CdZnSnPbAs4 (space group I-4); PET-MAD-S 1.6 (machine-learned potential); elastic stiffness constant C44 34.15 GPa; Γ-point frequency of the computational cell's topmost phonon branch 220.8 cm^-1; alloy formation enthalpy from the I-4 parent compounds CdZnSn2As4 and CdZnPb2As4 5.885 meV atom⁻¹; Poisson's ratio ν_H in the Hill approximation 0.299; isotropic aggregate V_P 3.801 km/s; S-wave velocity of the polycrystalline material 2.035 km/s
intermetallic TiTaNbRh (space group F-43m); GGA-PBEsol; elastic stiffness constant C44 66.93 GPa; Poisson's ratio ν_H in the Hill approximation 0.329; isotropic aggregate V_P 5.270 km/s; S-wave velocity of the polycrystalline material 2.659 km/s; Debye temperature from elastic constants 354.1 K
intermetallic GaSn2Bi (space group I-42d); SevenNet-l3i5 (machine-learned potential); elastic stiffness constant C44 8.30 GPa; Poisson's ratio ν_H in the Hill approximation 0.396; isotropic aggregate V_P 2.456 km/s; S-wave velocity of the polycrystalline material 1.018 km/s; Debye temperature from elastic constants 104.6 K
Ru8GeSi7 (space group P4/mmm); SevenNet-l3i5 (machine-learned potential); elastic stiffness constant C44 54.55 GPa; Poisson's ratio ν_H in the Hill approximation 0.394
Ba2LaRhO6 (space group Fm-3m); GGA-PBEsol; elastic stiffness constant C44 23.84 GPa; largest local magnetic moment (spin contribution) 0.988 Bohr magnetons; Poisson's ratio ν_H in the Hill approximation 0.350; isotropic aggregate V_P 5.426 km/s; S-wave velocity of the polycrystalline material 2.603 km/s; Debye temperature from elastic constants 350.9 K
intermetallic VCrFe2 (space group F-43m); r²SCAN (remark: doubtful); elastic stiffness constant C44 118.4 GPa; largest local magnetic moment (spin contribution) 2.741 Bohr magnetons; Poisson's ratio ν_H in the Hill approximation 0.219
TiPtPdAu (space group I-4m2); PET-OMat-S (machine-learned potential); elastic stiffness constant C44 99.58 GPa; Poisson's ratio ν_H in the Hill approximation 0.331; isotropic aggregate V_P 4.501 km/s; S-wave velocity of the polycrystalline material 2.263 km/s; Debye temperature from elastic constants 301.2 K
strontium palladium silver silicide SrPdAgSi2 (space group I-4m2); PET-OMat-S (machine-learned potential); elastic stiffness constant C44 47.08 GPa; Poisson's ratio ν_H in the Hill approximation 0.284; isotropic aggregate V_P 4.779 km/s; S-wave velocity of the polycrystalline material 2.624 km/s; Debye temperature from elastic constants 323.5 K